Computed values

optB88-vdW//rev-vdW-DF2 predicts that the reaction RuO(PhEt)* → Ru(PhEt)* + O* on Ru(10-11) (PhEt: ethylbenzene) (remark: this method puts whole depositions too far uphill) has a reaction energy with each species adsorbed separately of -0.42 eV.